Relaxed structures from a DFT study of an N vacancy near the interface of Si3N4 on GaN(1-100)

They can include metastable forms and reference structures, such as a clean host or a free molecule. Learned potentials proposed many of the starting structures, and made any amorphous part.

A periodic cell (Ga80H18N149Si50, net moment 1 μB), relaxed in r2SCAN:
297
Lattice="12.7344 0 0 0 10.3688 0 -0.7444 -0.0573 24.4299" pbc="T T T"
H 7.706 9.927 -0.001
Ga 4.674 2.447 0.437
Ga 10.934 2.446 0.533
Ga 7.778 2.605 0.454
N 4.544 4.501 0.513
Ga 1.456 2.534 0.642
N 1.405 9.618 0.588
N 1.287 4.58 0.685
N 7.681 4.62 0.704
N 10.823 9.697 0.707
N 10.822 4.462 0.761
N 4.718 9.71 0.841
Ga 1.264 7.7 0.899
Ga 10.824 7.732 0.941
Ga 4.538 7.77 0.916
Ga 7.703 7.728 0.965
N 7.755 9.666 0.985
N 9.328 1.959 1.547
Ga 12.529 10.34 1.514
N 3.084 1.944 1.586
N 12.539 1.925 1.553
N 6.239 2.006 1.572
Ga 2.941 5.147 1.571
Ga 3.012 10.351 1.618
Ga 9.34 0.022 1.748
Ga 6.09 5.142 1.684
Ga 9.268 5.144 1.747
Ga 12.44 5.148 1.694
N 2.901 7.099 1.743
Ga 6.202 0.068 1.79
N 6.085 7.079 1.831
N 12.409 7.107 1.847
N 9.268 7.083 1.884
Ga 12.516 2.546 3.434
Ga 3.014 2.567 3.437
Ga 9.331 2.564 3.449
N 2.962 4.522 3.436
N 12.519 9.724 3.419
Ga 6.172 2.581 3.452
N 6.119 4.52 3.509
N 12.486 4.498 3.514
N 2.966 9.709 3.459
N 9.297 4.503 3.555
Ga 2.928 7.744 3.562
Ga 6.117 7.76 3.617
Ga 12.472 7.766 3.619
N 6.155 9.723 3.583
N 9.345 9.72 3.561
Ga 9.301 7.758 3.654
N 1.394 1.938 4.367
N 4.582 1.939 4.406
N 7.751 1.94 4.412
N 10.931 1.931 4.393
Ga 1.366 5.146 4.404
Ga 4.525 5.162 4.43
Ga 1.369 10.353 4.377
Ga 4.539 10.356 4.436
Ga 10.956 10.351 4.424
Ga 7.75 -0.009 4.473
Ga 10.905 5.147 4.464
Ga 7.707 5.16 4.466
N 1.347 7.104 4.48
N 4.511 7.115 4.492
N 7.699 7.111 4.53
N 10.895 7.102 4.534
Ga 1.383 2.562 6.234
N 1.371 9.704 6.224
Ga 4.567 2.574 6.26
Ga 7.744 2.57 6.272
Ga 10.931 2.556 6.26
N 1.377 4.514 6.254
N 4.547 4.525 6.271
N 7.718 4.517 6.296
N 10.909 4.505 6.298
Ga 1.359 7.744 6.303
Ga 10.902 7.741 6.347
Ga 4.533 7.756 6.318
Ga 7.714 7.752 6.347
N 4.537 9.712 6.265
N 7.745 9.706 6.286
N 10.948 9.699 6.264
Ga 6.141 -0.012 7.165
N -0.2 1.918 7.188
N 2.969 1.935 7.186
N 6.15 1.943 7.211
N 9.342 1.924 7.197
Ga -0.217 5.135 7.198
Ga 9.31 5.141 7.23
Ga 2.96 5.155 7.207
Ga 6.131 5.161 7.226
N 2.944 7.109 7.225
N 6.117 7.115 7.247
N 9.302 7.095 7.25
N 12.506 7.091 7.221
Ga -0.197 10.333 7.188
Ga 2.944 10.349 7.178
Ga 9.349 10.338 7.174
Ga 2.98 2.58 9.037
N -0.209 4.481 9.034
Ga -0.244 7.721 9.046
Ga 2.947 7.753 9.05
N -0.183 9.677 9.024
N 2.955 9.709 9.011
N 6.146 9.723 8.975
N 9.342 9.677 8.983
Ga -0.19 2.531 9.052
Ga 9.347 2.549 9.055
Ga 6.16 2.591 9.07
N 2.982 4.529 9.054
N 6.142 4.534 9.065
N 9.297 4.497 9.071
Ga 9.286 7.722 9.084
Ga 6.126 7.767 9.08
Ga 4.563 0.03 9.872
Ga 7.752 -0.021 9.872
N 10.893 7.04 9.947
Ga 10.934 10.284 9.909
N 1.418 1.903 9.999
N 7.761 1.942 9.999
N 10.952 1.871 9.976
N 4.552 1.989 10.013
Ga 1.377 5.126 9.968
Ga 10.917 5.087 9.959
Ga 4.572 5.172 10.021
Ga 7.71 5.152 10.044
N 1.347 7.086 9.952
N 4.527 7.124 9.988
N 7.691 7.103 10.039
Ga 1.393 10.317 9.996
N 7.754 9.681 11.638
N 4.611 9.775 11.644
N 10.947 9.576 11.685
Ga 10.989 2.447 11.838
Ga 1.463 2.516 11.847
N 10.918 4.392 11.768
N 1.407 4.46 11.79
Ga 10.841 7.634 11.773
Ga 1.291 7.722 11.758
Ga 4.479 7.816 11.791
Ga 7.805 2.589 11.863
Ga 4.566 2.667 11.88
N 7.665 4.542 11.906
N 4.606 4.614 11.89
Ga 7.65 7.758 11.897
N 1.427 9.68 11.858
Ga 6.223 0.044 12.548
Ga 9.359 10.137 12.616
N 6.178 1.966 12.653
Ga -0.223 4.951 12.736
N -0.297 6.958 12.67
N 2.842 7.091 12.723
N 9.395 1.724 12.792
N -0.081 1.834 12.776
Ga 9.339 4.953 12.788
Ga 2.939 5.156 12.778
N 9.274 6.935 12.768
Ga -0.234 10.233 12.754
Ga 3.131 10.327 12.763
N 5.999 7.369 12.933
N 3.037 1.919 12.995
Ga 6.126 5.298 13.039
H 6.169 2.144 13.66
N 3.829 9.157 14.137
H 11.938 9.856 14.126
Si 2.651 7.976 14.248
N 8.951 9.193 14.199
Si -0.298 7.436 14.34
N 9.329 3.873 14.367
N -0.222 4.019 14.381
N 3.157 4.332 14.431
Si 9.278 7.54 14.444
Si 5.448 8.556 14.364
N 6.363 9.975 14.38
Si 9.603 2.18 14.512
Si -0.065 2.348 14.497
Si 2.925 2.641 14.678
N 1.052 8.475 14.67
N 6.034 4.984 14.982
N 10.873 7.523 14.984
N 11.188 1.766 15.142
Si 7.877 10.043 15.187
N 1.447 2.044 15.459
Si 4.49 4.414 15.515
N 0.274 6.31 15.477
N 8.437 6.311 15.49
H 11.186 0.853 15.582
N 8.604 1.222 15.631
N 2.86 7.134 15.703
N 5.58 7.549 15.738
N 4.306 2.653 15.804
Si 9.202 4.673 15.851
Si -0.328 4.816 15.871
Si 6.777 6.296 16.028
H 10.916 7.282 15.968
Si 1.269 7.463 16.16
H 7.356 3.492 16.451
N 10.797 4.829 16.512
N 7.703 9.049 16.552
Si 4.197 7.084 16.675
H 6.735 8.79 16.705
N 8.28 3.55 16.879
N 4.281 5.356 16.98
H 1.621 4.819 17.119
Si 1.636 1.723 17.246
N 0.677 4.463 17.237
N 2.26 0.081 17.287
Si 8.699 1.879 17.304
Si 3.885 9.759 17.369
Si 4.477 2.293 17.476
H 9.951 9.728 17.555
N 0.832 7.955 17.692
N 4.935 0.677 17.945
N 6.625 6.276 17.891
Si 8.571 9.458 17.945
N 12.118 9.923 18.019
Si 10.848 5.34 18.116
N 3.86 8.093 18.062
N 2.899 2.551 18.151
Si 1.149 9.608 18.218
N 7.827 0.665 18.331
N 10.149 2.118 18.284
N 5.654 3.338 18.256
Si 5.388 5.119 18.255
N 10.858 7.033 18.261
N 0.268 1.991 18.353
Si 12.043 8.19 18.488
Si 11.525 1.022 18.747
Si 0.378 3.71 18.745
H 2.36 6.192 18.855
Si 6.277 0.312 19.016
N 9.327 5.12 18.975
N 8.464 8.088 18.977
N 11.587 4.25 19.246
Si 6.857 7.536 19.272
N 6.049 9.037 19.349
Si 9.982 3.52 19.42
Si 9.523 6.832 19.392
Si 3.417 7.035 19.4
N 4.769 5.888 19.704
Si 5.814 2.804 19.917
Si 2.79 2.903 19.863
N 1.587 4.177 19.916
H 7.534 4.372 19.901
H 5.221 8.973 19.933
N -0.301 8.251 20.144
N 10.999 0.434 20.386
Si 1.344 8.933 20.412
N 6.036 1.201 20.498
N 4.331 3.293 20.526
N 6.976 3.87 20.597
N 2.764 7.933 20.743
N 9.461 2.842 20.944
N 2.141 1.78 20.974
H 12.053 3.39 20.98
N 9.928 6.873 21.023
N 6.856 7.251 20.999
Si 4.782 4.839 21.109
H 10.657 6.184 21.229
Si 11.8 9.468 21.186
H 7.008 6.294 21.283
H 2.858 1.237 21.445
Si 1.747 5.005 21.449
N -0.625 2.523 21.5
Si 10.62 1.705 21.561
N 0.645 9.795 21.754
Si 8.031 3.248 21.884
N 3.345 5.276 21.851
Si 0.963 2.325 22.116
Si 5.884 1.028 22.29
N 1.145 6.412 22.333
Si 9.748 7.823 22.403
Si 6.909 8.286 22.439
H 11.546 3.895 22.49
Si 2.592 7.508 22.457
N 1.216 3.928 22.637
N 8.49 9.045 22.649
N 10.956 9.042 22.58
N 5.565 4.877 22.687
N 5.721 9.61 22.665
N 7.115 2.117 22.907
N 8.439 4.613 22.869
N 11.44 4.843 22.865
N 2.662 9.223 23.076
N 10.14 1.325 23.204
N 4.413 1.284 23.283
Si 1.183 10.092 23.336
Si 0.325 5.207 23.413
Si 4.056 5.339 23.418
Si 9.81 10.026 23.402
N 1.008 1.401 23.534
Si 6.982 5.35 23.528
Si 4.162 9.949 23.516
Si 9.942 5.159 23.591
N 3.716 6.974 23.649
N 6.878 7.048 23.648
N 9.87 6.819 23.748
H 0.006 6.799 24.086

A periodic cell (Ga80H18N149Si50, charge +2, net moment 1 μB), relaxed in r2SCAN:
297
Lattice="12.7344 0 0 0 10.3688 0 -0.7444 -0.0573 24.4299" pbc="T T T"
Ga 7.804 2.585 0.441
Ga 4.713 2.41 0.465
Ga 10.954 2.432 0.507
N 4.543 4.46 0.527
N 1.468 9.575 0.56
N 10.863 9.688 0.635
Ga 1.478 2.383 0.718
N 7.688 4.602 0.688
N 1.277 4.387 0.808
N 10.817 4.461 0.763
Ga 1.362 7.67 0.906
Ga 10.852 7.723 0.891
N 4.77 9.692 0.854
Ga 7.734 7.712 0.964
Ga 4.593 7.761 0.968
N 7.785 9.647 0.979
N 9.358 1.94 1.523
Ga 12.544 10.286 1.5
N 3.124 1.885 1.617
N 12.534 1.861 1.556
N 6.276 1.991 1.589
Ga 2.965 5.078 1.62
Ga 3.074 10.303 1.65
Ga 9.379 0.001 1.721
Ga 6.119 5.12 1.707
Ga 12.416 5.091 1.748
Ga 6.248 0.053 1.814
Ga 9.267 5.129 1.756
N 2.949 7.038 1.759
N 12.483 7.065 1.752
N 6.134 7.054 1.856
N 9.317 7.071 1.862
Ga 9.344 2.541 3.447
Ga 12.523 2.508 3.448
N 12.537 9.681 3.397
Ga 3.032 2.529 3.471
Ga 6.191 2.56 3.473
N 2.977 4.484 3.468
N 6.13 4.499 3.523
N 12.485 4.465 3.545
N 2.988 9.666 3.475
N 9.364 9.704 3.541
N 9.301 4.483 3.556
Ga 2.954 7.707 3.593
Ga 6.146 7.74 3.644
Ga 9.324 7.743 3.644
Ga 12.503 7.727 3.581
N 6.175 9.701 3.596
N 1.402 1.906 4.374
N 4.601 1.914 4.427
N 7.771 1.922 4.421
N 10.939 1.906 4.395
Ga 1.375 5.115 4.43
Ga 1.382 10.32 4.381
Ga 10.97 10.325 4.419
Ga 4.543 5.138 4.459
Ga 7.718 5.144 4.486
Ga 10.901 5.127 4.484
N 1.358 7.074 4.479
N 4.537 7.091 4.513
N 7.732 7.095 4.542
N 10.927 7.084 4.509
Ga 4.562 10.332 4.459
Ga 7.772 10.343 4.481
Ga 1.385 2.545 6.25
N 1.373 9.689 6.228
Ga 10.931 2.544 6.268
Ga 4.571 2.56 6.283
Ga 7.746 2.56 6.286
N 1.378 4.498 6.272
N 4.548 4.512 6.295
N 7.715 4.508 6.314
N 10.905 4.495 6.312
Ga 1.359 7.73 6.311
Ga 4.538 7.744 6.344
Ga 10.913 7.731 6.339
N 4.538 9.697 6.284
N 7.741 9.697 6.294
N 10.95 9.688 6.259
Ga 7.72 7.743 6.365
N -0.201 1.911 7.197
N 2.969 1.926 7.203
N 6.153 1.935 7.23
N 9.344 1.919 7.205
Ga -0.219 5.13 7.21
Ga 2.96 5.147 7.228
Ga 9.308 5.14 7.244
N 2.941 7.102 7.244
N 12.508 7.086 7.233
Ga -0.197 10.325 7.189
Ga 2.945 10.339 7.193
Ga 6.137 10.348 7.189
Ga 9.346 10.333 7.171
Ga 6.13 5.156 7.251
N 6.122 7.112 7.277
N 9.315 7.093 7.258
N -0.216 4.492 9.048
N -0.194 9.688 9.031
N 2.942 9.712 9.031
N 6.116 9.726 9.007
N 9.318 9.685 8.979
Ga -0.198 2.543 9.056
Ga 2.972 2.582 9.053
Ga 6.146 2.594 9.087
Ga 9.333 2.562 9.059
N 2.971 4.531 9.077
N 6.124 4.54 9.095
N 9.285 4.509 9.087
Ga -0.254 7.73 9.061
Ga 9.28 7.73 9.095
Ga 2.93 7.757 9.07
Ga 6.109 7.772 9.115
Ga 4.536 0.029 9.92
Ga 7.733 -0.011 9.877
Ga 10.908 10.313 9.879
N 1.404 1.92 10.018
N 10.941 1.898 9.981
N 4.539 1.992 10.041
N 7.75 1.953 10.008
Ga 1.367 5.137 9.984
Ga 10.906 5.106 9.964
N 1.333 7.097 9.99
N 4.497 7.135 10.038
N 10.888 7.057 9.973
Ga 1.382 10.334 10.003
Ga 4.552 5.181 10.05
Ga 7.697 5.167 10.057
N 7.684 7.117 10.065
N 10.885 9.619 11.647
N 7.713 9.699 11.647
N 4.556 9.778 11.712
Ga 10.973 2.483 11.836
N 10.917 4.437 11.785
N 1.384 4.495 11.822
Ga 10.825 7.681 11.791
Ga 1.271 7.757 11.787
Ga 4.417 7.822 11.844
Ga 1.439 2.537 11.861
Ga 7.779 2.615 11.862
Ga 4.541 2.689 11.896
N 4.561 4.647 11.934
N 7.647 4.57 11.924
Ga 7.629 7.778 11.922
N 1.41 9.703 11.873
Ga 6.191 0.067 12.559
Ga 9.316 10.174 12.6
N 6.156 1.99 12.663
Ga -0.235 5.06 12.734
Ga -0.288 10.223 12.673
N -0.102 1.796 12.78
N 9.372 1.759 12.782
Ga 9.324 4.989 12.792
Ga 2.895 5.21 12.839
N 9.276 6.969 12.814
N -0.317 7.108 12.769
Ga 3.09 10.322 12.838
N 2.741 7.159 12.876
N 3.015 1.928 13.012
Ga 6.104 5.32 13.049
N 5.959 7.392 12.958
H 6.155 2.168 13.67
H 11.82 9.563 13.951
N 8.936 9.239 14.2
N -0.262 3.979 14.316
N 3.765 9.176 14.302
N 9.325 3.894 14.372
Si -0.332 7.702 14.447
Si 5.412 8.575 14.379
N 6.328 9.991 14.387
Si 9.576 2.196 14.495
Si -0.089 2.315 14.481
N 3.118 4.344 14.478
Si 9.281 7.596 14.487
Si 2.538 8.038 14.453
Si 2.927 2.641 14.668
N 0.996 8.822 14.931
N 6.028 5.004 14.996
N 11.164 1.725 15.111
N 10.848 7.637 15.135
Si 7.844 10.071 15.183
N 0.278 6.339 15.277
N 1.433 2.071 15.466
Si 4.49 4.42 15.523
N 8.427 6.341 15.504
H 11.124 0.817 15.56
N 8.564 1.26 15.617
Si -0.433 4.885 15.681
N 5.558 7.569 15.743
N 4.313 2.657 15.791
Si 9.161 4.705 15.838
N 2.774 6.982 15.763
Si 6.766 6.327 16.034
H 10.869 7.289 16.085
H 7.324 3.557 16.486
N 10.797 4.902 16.463
Si 1.334 6.538 16.558
N 7.678 9.081 16.556
Si 0.896 9.35 16.649
H 1.657 4.26 16.688
Si 4.192 7.088 16.652
H 6.701 8.858 16.725
N 8.261 3.594 16.891
N 4.282 5.359 16.995
N 0.865 4.777 17.099
N 2.186 -0.005 17.162
Si 1.665 1.651 17.226
Si 8.67 1.913 17.276
Si 4.5 2.251 17.443
N 0.811 7.837 17.51
H 9.933 9.781 17.566
N 12.142 9.94 17.591
N 4.918 0.623 17.881
N 6.633 6.29 17.892
Si 8.554 9.505 17.942
N 3.882 8.11 17.998
N 2.906 2.488 18.143
Si 10.848 5.441 18.06
N 0.277 2.137 18.17
N 10.177 2.165 18.174
Si 5.405 5.119 18.25
N 10.915 7.125 18.242
Si 3.573 9.847 18.151
N 7.807 0.712 18.331
N 5.63 3.326 18.267
Si 12.143 8.309 18.347
Si 11.599 1.075 18.502
Si 0.451 3.825 18.649
N 9.367 5.179 18.92
H 2.367 6.276 18.866
Si 6.25 0.329 19.003
N 8.474 8.127 18.971
N 11.654 4.336 19.122
Si 10.025 3.564 19.32
Si 3.494 7.103 19.349
Si 6.871 7.556 19.275
Si 9.565 6.9 19.354
N 6.055 9.056 19.398
N 4.776 5.912 19.68
Si 2.793 2.931 19.847
Si 5.784 2.832 19.939
N 1.609 4.238 19.882
H 7.537 4.353 19.853
N -0.23 8.437 19.969
H 5.317 9.007 20.1
N 11.17 0.554 20.204
N 5.977 1.221 20.486
N 4.299 3.372 20.551
N 6.997 3.869 20.574
N 2.971 8.086 20.646
H -0.553 3.307 20.812
N 2.075 1.828 20.918
N 9.518 2.892 20.859
Si 1.182 8.244 20.898
N 9.96 6.867 20.982
N 6.874 7.239 20.997
Si 4.758 4.922 21.108
Si 11.89 9.614 21.072
H 2.598 0.995 21.16
H 10.631 6.127 21.189
H 7.16 6.303 21.257
Si 1.717 5.19 21.373
Si 10.678 1.759 21.473
N -0.579 2.605 21.545
Si 8.07 3.257 21.84
N 1.202 6.793 21.846
N 0.696 9.647 21.805
N 3.331 5.482 21.857
Si 1.02 2.396 22.137
Si 5.915 1.035 22.28
Si 9.8 7.846 22.339
H 11.56 3.879 22.359
Si 2.928 7.488 22.35
Si 6.949 8.278 22.439
N 10.947 9.123 22.392
N 1.283 4.088 22.613
N 8.518 9.033 22.635
N 5.548 4.863 22.679
N 5.773 9.609 22.659
N 8.451 4.622 22.844
N 7.163 2.12 22.869
N 11.44 4.751 22.917
N 2.783 9.208 23.045
N 10.184 1.346 23.114
N 4.48 1.289 23.313
Si 9.839 10.048 23.323
Si 1.288 10.061 23.327
N 1.08 1.402 23.507
Si 4.07 5.31 23.462
Si 6.982 5.335 23.515
Si 4.236 9.959 23.53
Si 0.231 4.934 23.634
Si 9.936 5.158 23.591
N 6.909 7.032 23.642
N 9.969 6.831 23.682
N 3.786 6.951 23.719
H 0.442 6.46 23.965
H 6.974 9.852 24.425

A periodic cell (Ga80H18N149Si50, charge +1), relaxed in r2SCAN:
297
Lattice="12.7344 0 0 0 10.3688 0 -0.7444 -0.0573 24.4299" pbc="T T T"
Ga 7.804 2.577 0.432
Ga 4.715 2.394 0.463
Ga 10.953 2.425 0.5
N 4.548 4.439 0.541
N 1.468 9.565 0.571
N 10.865 9.68 0.636
Ga 1.48 2.378 0.71
N 7.691 4.596 0.691
N 1.28 4.386 0.8
N 10.819 4.455 0.762
Ga 1.362 7.657 0.905
Ga 10.854 7.716 0.888
N 4.773 9.683 0.859
Ga 7.734 7.703 0.956
Ga 4.594 7.753 0.969
N 7.787 9.639 0.978
N 9.359 1.935 1.524
Ga 12.547 10.281 1.497
N 3.123 1.876 1.618
N 12.535 1.858 1.554
N 6.28 1.983 1.593
Ga 2.967 5.071 1.617
Ga 3.075 10.293 1.648
Ga 9.379 -0.004 1.717
Ga 6.121 5.112 1.706
Ga 12.42 5.086 1.74
Ga 6.25 0.046 1.812
Ga 9.27 5.124 1.751
N 2.95 7.031 1.767
N 12.481 7.06 1.758
N 6.138 7.047 1.859
N 9.317 7.066 1.861
Ga 9.346 2.538 3.442
Ga 12.524 2.506 3.443
N 12.537 9.68 3.399
Ga 3.033 2.525 3.468
Ga 6.193 2.557 3.471
N 2.978 4.48 3.47
N 6.133 4.496 3.526
N 12.488 4.464 3.542
N 2.99 9.664 3.479
N 9.366 9.702 3.54
N 9.303 4.481 3.555
Ga 2.955 7.704 3.593
Ga 6.149 7.738 3.643
Ga 9.325 7.741 3.641
Ga 12.504 7.725 3.581
N 6.178 9.699 3.599
N 1.402 1.905 4.374
N 4.603 1.913 4.428
N 7.773 1.922 4.422
N 10.94 1.906 4.395
Ga 1.376 5.115 4.428
Ga 1.383 10.319 4.38
Ga 10.972 10.325 4.418
Ga 4.545 5.137 4.457
Ga 7.72 5.143 4.484
Ga 10.903 5.126 4.48
N 1.359 7.074 4.482
N 4.539 7.09 4.516
N 7.734 7.095 4.544
N 10.928 7.084 4.511
Ga 4.564 10.331 4.459
Ga 7.774 10.342 4.481
Ga 1.386 2.548 6.248
N 1.374 9.692 6.23
Ga 10.933 2.546 6.266
Ga 4.573 2.563 6.282
Ga 7.748 2.562 6.285
N 1.379 4.501 6.272
N 4.55 4.514 6.296
N 7.717 4.511 6.313
N 10.907 4.498 6.31
Ga 1.36 7.733 6.313
Ga 4.54 7.746 6.346
Ga 10.914 7.733 6.34
N 4.54 9.7 6.287
N 7.744 9.7 6.295
N 10.951 9.691 6.259
Ga 7.722 7.745 6.365
Ga 6.14 -0.017 7.19
N -0.2 1.916 7.196
N 2.971 1.93 7.202
N 6.155 1.939 7.229
N 9.346 1.923 7.205
Ga -0.218 5.135 7.21
Ga 9.309 5.144 7.244
Ga 2.961 5.152 7.228
N 2.943 7.107 7.246
N 12.509 7.091 7.234
Ga -0.196 10.33 7.191
Ga 2.946 10.343 7.194
Ga 9.348 10.337 7.173
Ga 6.132 5.16 7.252
N 6.124 7.116 7.279
N 9.316 7.097 7.259
N -0.215 4.499 9.047
N -0.194 9.695 9.031
N 2.942 9.72 9.032
N 6.12 9.733 9.008
N 9.321 9.69 8.981
Ga -0.197 2.549 9.057
Ga 2.974 2.59 9.053
Ga 6.149 2.6 9.088
Ga 9.335 2.567 9.061
N 2.973 4.54 9.076
N 6.126 4.547 9.094
N 9.285 4.514 9.084
Ga -0.252 7.738 9.063
Ga 9.281 7.737 9.098
Ga 2.933 7.765 9.074
Ga 6.111 7.778 9.12
Ga 4.538 0.038 9.92
Ga 7.737 -0.005 9.883
Ga 10.91 10.318 9.888
N 1.407 1.929 10.013
N 10.942 1.904 9.979
N 4.541 2.001 10.037
N 7.752 1.959 10.008
Ga 1.369 5.147 9.984
Ga 10.906 5.114 9.963
N 1.334 7.107 9.991
N 4.499 7.144 10.04
N 10.889 7.064 9.974
Ga 1.381 10.342 10.009
Ga 4.555 5.191 10.053
Ga 7.698 5.174 10.061
N 7.687 7.124 10.067
N 10.89 9.622 11.652
N 7.72 9.707 11.652
N 4.559 9.789 11.708
Ga 10.976 2.492 11.838
N 10.914 4.446 11.779
N 1.386 4.508 11.816
Ga 10.826 7.688 11.796
Ga 1.272 7.772 11.792
Ga 1.444 2.55 11.859
Ga 7.783 2.622 11.868
Ga 4.543 2.7 11.899
N 7.649 4.576 11.923
N 4.566 4.656 11.93
Ga 4.418 7.834 11.854
Ga 7.628 7.786 11.931
N 1.406 9.718 11.875
Ga 6.193 0.073 12.562
Ga 9.324 10.177 12.615
N 6.158 1.998 12.661
Ga -0.236 5.065 12.729
Ga -0.287 10.245 12.698
N -0.101 1.823 12.766
N 9.375 1.766 12.784
Ga 9.324 4.995 12.796
Ga 2.898 5.224 12.836
N 9.277 6.974 12.814
N -0.316 7.111 12.766
Ga 3.091 10.336 12.841
N 2.744 7.168 12.871
N 3.018 1.945 13.004
N 5.962 7.401 12.96
Ga 6.104 5.334 13.061
H 6.153 2.174 13.669
H 11.796 9.721 14.003
N 8.934 9.237 14.21
N -0.286 3.996 14.306
N 3.763 9.184 14.285
N 9.317 3.905 14.374
Si 5.405 8.593 14.397
N 6.33 10.003 14.386
Si 9.576 2.208 14.5
Si -0.089 2.337 14.472
N 3.12 4.369 14.472
Si 9.284 7.594 14.49
Si -0.309 7.66 14.453
Si 2.539 8.046 14.458
Si 2.928 2.666 14.668
N 0.981 8.81 14.899
N 6.029 5.023 14.999
N 11.165 1.754 15.113
N 10.863 7.625 15.114
Si 7.842 10.078 15.191
N 0.309 6.319 15.28
N 1.425 2.111 15.443
Si 4.487 4.443 15.531
N 8.427 6.352 15.512
H 11.132 0.842 15.555
N 8.569 1.266 15.615
Si -0.426 4.88 15.691
N 4.311 2.681 15.782
Si 9.162 4.714 15.846
N 2.784 7.01 15.776
N 5.552 7.588 15.755
Si 6.759 6.348 16.047
H 10.875 7.353 16.091
H 7.322 3.572 16.527
N 10.801 4.904 16.468
Si 1.353 6.542 16.571
N 7.664 9.089 16.563
Si 0.903 9.369 16.637
H 1.662 4.257 16.706
Si 4.19 7.135 16.699
H 6.68 8.921 16.751
N 8.272 3.595 16.899
N 4.284 5.381 16.996
N 2.176 0.015 17.09
N 0.867 4.775 17.108
Si 1.665 1.643 17.202
Si 8.675 1.911 17.282
Si 4.513 2.235 17.433
N 0.805 7.849 17.493
H 9.931 9.77 17.546
N 12.129 9.937 17.596
N 4.939 0.642 17.869
N 6.635 6.293 17.899
Si 8.556 9.511 17.944
N 2.903 2.492 18.12
Si 10.857 5.439 18.067
N 3.874 8.114 18.052
N 0.275 2.137 18.156
N 10.185 2.163 18.176
N 10.922 7.124 18.242
N 7.824 0.718 18.334
N 5.633 3.34 18.26
Si 5.401 5.121 18.253
Si 12.15 8.313 18.348
Si 3.445 9.928 18.417
Si 11.607 1.071 18.498
Si 0.457 3.815 18.652
N 9.374 5.178 18.923
H 2.35 6.256 18.885
Si 6.239 0.338 18.974
N 8.484 8.129 18.971
N 11.659 4.332 19.129
Si 10.028 3.56 19.319
Si 6.875 7.565 19.27
Si 9.569 6.9 19.352
Si 3.493 7.081 19.356
N 6.087 9.067 19.398
N 4.769 5.882 19.694
Si 2.791 2.893 19.831
Si 5.785 2.819 19.924
N 1.615 4.22 19.883
H 7.524 4.362 19.863
N -0.219 8.418 19.974
H 5.259 9.015 19.992
N 11.179 0.545 20.208
N 6.015 1.22 20.487
N 4.294 3.334 20.55
N 6.987 3.867 20.578
N 2.973 7.998 20.697
H -0.548 3.27 20.808
H 2.396 0.861 20.936
N 2.039 1.811 20.896
N 9.511 2.881 20.856
Si 1.196 8.213 20.905
N 9.968 6.862 20.981
N 6.878 7.231 20.99
Si 4.751 4.883 21.108
Si 11.903 9.601 21.071
H 10.644 6.126 21.182
H 7.121 6.283 21.248
Si 1.719 5.158 21.371
Si 10.669 1.746 21.472
N -0.595 2.597 21.567
Si 8.063 3.247 21.835
N 0.707 9.621 21.813
N 3.328 5.431 21.879
N 1.181 6.75 21.87
Si 1.015 2.369 22.134
Si 5.915 1.026 22.265
Si 9.803 7.839 22.336
H 11.567 3.864 22.36
Si 2.921 7.442 22.372
Si 6.946 8.269 22.426
N 10.95 9.118 22.393
N 1.28 4.056 22.614
N 8.519 9.022 22.634
N 5.551 4.838 22.685
N 5.776 9.601 22.665
N 8.453 4.611 22.845
N 7.162 2.111 22.874
N 11.442 4.744 22.916
N 10.176 1.337 23.117
N 2.782 9.172 23.072
N 4.483 1.276 23.319
Si 1.295 10.041 23.332
Si 9.837 10.038 23.32
N 1.074 1.38 23.51
Si 4.074 5.277 23.468
Si 6.983 5.325 23.511
Si 4.236 9.945 23.524
Si 0.239 4.934 23.616
Si 9.939 5.15 23.585
N 6.908 7.023 23.637
N 9.97 6.824 23.682
N 3.788 6.915 23.736
H 0.437 6.465 23.984
H 6.967 9.842 24.422
